Computed values

Calculations on emplectite (CuBiS2) with r²SCAN+rVV10 yield an effective mass of electrons along the crystallographic a axis of 0.33 m0, an electron effective mass along the b axis of 0.95 m0 and a c-axis electron effective mass of 0.95 m0.
With r²SCAN+rVV10, we obtain for tetragonal HgAgCs2Cl6 (I4/mmm) an electron mass m* in the basal (ab) plane of 1.6 m0 and a c-axis electron effective mass of 0.86 m0.
With r²SCAN+rVV10, we obtain for triclinic NaH7S4O16 (P1) an electron effective mass at 12° from the normal to the ac plane of 0.54 m0, an effective mass of electrons at an angle of 14° to the crystallographic a axis of 0.57 m0 and an electron effective mass along a direction 13° from [001] of 0.59 m0.
With DFT-r2SCAN, we obtain for rhombohedral TiSc2CaO6 (R3) an electron mass m* in the basal (ab) plane of 9.8 m0 and a c-axis electron effective mass of 13 m0.
Calculations on monoclinic CuZn3O9P2 (C2/m) with DFT-r2SCAN yield an electron effective mass along the b axis of 6.3 m0 and an effective mass of electrons along the crystallographic a axis of 39 m0.
With r²SCAN+rVV10, we obtain for triclinic C20H32CoN6O12 (P-1) an effective mass of electrons at an angle of 4° to the crystallographic b axis of 1.9 m0, an electron mass in a direction 9° away from the perpendicular to the b–c plane of 9.9 m0 and an electron effective mass along a direction 8° from [001] of 22 m0.
With DFT-r2SCAN, we obtain for hexagonal In2SrN2 (P63/mmc) an electron mass m* in the basal (ab) plane of 0.16 m0 and a c-axis electron effective mass of 0.080 m0.
With r²SCAN+U, we obtain for Ti4O7 (P1) an effective mass of electrons at an angle of 32° to the crystallographic b axis of 2.6 m0, an electron effective mass at 23° from the normal to the ab plane of 6.5 m0 and an electron mass in a direction 32° away from the perpendicular to the b–c plane of 14 m0.
Calculations on rhombohedral Rb2SnI6O18 (R-3) with DFT-r2SCAN yield an electron mass m* in the basal (ab) plane of 0.97 m0 and a c-axis electron effective mass of 1.8 m0.
With r²SCAN+rVV10, we obtain for monoclinic PbNa4Ge2Se6 (C2) an electron effective mass along the b axis of 0.31 m0, an effective mass of electrons at an angle of 5° to the crystallographic a axis of 0.33 m0 and an electron effective mass at 5° from the normal to the ab plane of 1.0 m0.
With r²SCAN+rVV10, we obtain for Cs3Sr2Cl7 (I4/mmm) an electron mass m* in the basal (ab) plane of 0.43 m0 and a c-axis electron effective mass of 0.52 m0.
With r²SCAN+U+rVV10, we obtain for monoclinic NiRb2HCl6 (C2/m) an electron effective mass along the b axis of 3.4 m0.
With r²SCAN+rVV10, we obtain for monoclinic CdLa2Cl8 (C2/m) an electron effective mass along a direction 6° from [001] of 15 m0 and an electron mass in a direction 6° away from the perpendicular to the b–c plane of 46 m0.
With r²SCAN+rVV10, we obtain for monoclinic Au2SrGeSe2S2 (C2) an electron effective mass along a direction 5° from [001] of 0.25 m0, an electron effective mass along the b axis of 0.33 m0 and an electron mass in a direction 5° away from the perpendicular to the b–c plane of 0.38 m0.
Calculations on RbTlSiSeS2 (C2/m) with r²SCAN+rVV10 yield an electron effective mass along the b axis of 0.84 m0, an electron effective mass along a direction 11° from [10−1] of 0.85 m0 and an electron effective mass along a direction 11° from [101] of 2.6 m0.
With r²SCAN+rVV10, we obtain for monoclinic Rb2Cs3H5 (C2/m) an electron effective mass along the b axis of 0.43 m0, an electron mass in a direction 3° away from the perpendicular to the b–c plane of 0.75 m0 and an electron effective mass along a direction 3° from [001] of 1.2 m0.
Calculations on triclinic AuSeO3 (P-1) with r²SCAN+rVV10 yield an effective mass of electrons at an angle of 18° to the crystallographic a axis of 1.2 m0, an electron effective mass along a direction 9° from [11−1] of 3.0 m0 and an electron effective mass along a direction 6° from [111] of 8.1 m0.
Calculations on C13H23BrO (P21) with r²SCAN+rVV10 yield an effective mass of electrons along the crystallographic a axis of 0.68 m0 and an electron effective mass along the b axis of 33 m0.
With r²SCAN+rVV10, we obtain for YH2Br (R-3m) an electron mass m* in the basal (ab) plane of 0.77 m0 and a c-axis electron effective mass of 1.0 m0.
With r²SCAN+rVV10, we obtain for orthorhombic MgBa2Sb2 (Cmc21) an effective mass of electrons along the crystallographic a axis of 0.19 m0, a c-axis electron effective mass of 0.69 m0 and an electron effective mass along the b axis of 0.85 m0.
Calculations on orthorhombic TiLaSbO6 (Pna21) with DFT-r2SCAN yield a c-axis electron effective mass of 1.3 m0, an electron effective mass along the b axis of 1.5 m0 and an effective mass of electrons along the crystallographic a axis of 1.9 m0.
Calculations on orthorhombic PtRb2FrO4 (Immm) with DFT-r2SCAN yield an electron effective mass along the b axis of 6.6 m0.
Calculations on triclinic FeW3P6O24 (P1) with r²SCAN+U yield an electron effective mass along a direction 14° from [10−1] of 3.0 m0, an electron effective mass along a direction 15° from [101] of 7.8 m0 and an electron effective mass at 3° from the normal to the ac plane of 14 m0.
Calculations on monoclinic ThNa3F7 (Cm) with DFT-r2SCAN yield an effective mass of electrons along the crystallographic a axis of 0.72 m0, an electron effective mass along the b axis of 0.76 m0 and an out-of-plane (⊥ ab) electron effective mass m* of 0.82 m0.